Calculated properties

formula	functional	electron band mass [m0]
sinoite (disilicon dinitride oxide)	DFT (PBEsol)	0.46